First-principles data

TiNb$_2$Mo$_6$ (space group #2) by r2SCAN meta-GGA → Ti 3d projected DOS at the Fermi level (states/eV per Ti atom) 0.98, Nb 4d projected DOS at the Fermi level (states/eV per Nb atom) 0.46, Mo 4d projected DOS at the Fermi level (states/eV per Mo atom) 0.43